First-principles data

MoTe2, sheet, -1% biaxial strain in its plane by DFT (LDA) → CBM effective mass 0.60 m₀
rock-salt ZnO [Fm-3m] by WC → CBM effective mass 0.17 m₀; vs expt.: ZnO (wurtzite, P63mc): electron mass = 0.28 m_e (isotropic)
ScCu3Se3 [R-3] by DFT (r2SCAN) → CBM effective mass 1.04 m₀
Sn7PbO8 [Cm] by rev-vdW-DF2 → CBM effective mass 0.37 m₀
CdZnSn2O6 [R3], (10-10) plane strained biaxially by +1.5%, remaining dimensions unchanged by DFT (LDA) → CBM effective mass 0.18 m₀
GaAl2N3 [P63mc], +3.6% shear deformation between [1-100] and [0001] by DFT (PBE) → CBM effective mass 0.25 m₀
Li2GeTeO6 [R3], -0.5% isotropic strain within the (11-20) plane by DFT (PBE) → CBM effective mass 0.55 m₀
LaYAl2O6 [I-42m] by DFT (r2SCAN) → CBM effective mass 0.63 m₀
CsAg2I3 [Cmcm] by DFT (PBEsol) → CBM effective mass 0.26 m₀
lithium manganese dioxide [P-1], (001) plane strained biaxially by -4.5%, remaining dimensions unchanged by DFT (PBE) → CBM effective mass 1.74 m₀
8H-zinc(II) sulfide, -0.8% isotropic strain within the (0001) plane by DFT (r2SCAN) → CBM effective mass 0.20 m₀; vs expt.: unstrained ZnS (phase not stated): electron mass = 0.27 m_e
In4AlP5 [R3m], +2.4% isotropic strain within the (10-10) plane by DFT (PBE) → CBM effective mass 0.05 m₀
WSSe, isolated sheet by DFT (PBEsol) (remark: doubtful) → CBM effective mass 0.62 m₀
CaMg2As2 [P-3m1] by DFT (PBE) → CBM effective mass 0.37 m₀
Sn2TiSiO8 [I-4m2] by PBE+U → CBM effective mass 0.38 m₀
SnGe5N8 [I-4] by DFT (PBEsol) → CBM effective mass 0.18 m₀
zirconium orthogermanate [I-4m2], pressure: 6 GPa by DFT (PBEsol) → CBM effective mass 0.60 m₀
NaAuRe2O8 [I-4], pressure: 4.5 GPa by DFT (PBEsol) → CBM effective mass 0.73 m₀
BaSrHf2O6 [P4/mmm], +1% biaxial strain in the (001) plane by revTPSS → CBM effective mass 0.48 m₀
HfZrGe2O8 [Pm] by DFT (PBEsol) → CBM effective mass 0.74 m₀
BiSbSe2Te [R3m] by DFT (LDA) (remark: doubtful: the gap is so narrow that the bands may be inverted) → CBM effective mass 0.10 m₀
In2GaAlO6 [Cm] by vdW-DF-cx → CBM effective mass 0.22 m₀
strontia [P4/nmm] by PBEsol+D3(BJ) → CBM effective mass 0.37 m₀; vs expt.: SrO (Fm-3m): electron mass = 0.77 m_e (polaron, Hall mobility)
Cu2PbO2 [C2/c] by vdW-DF2 → CBM effective mass 0.51 m₀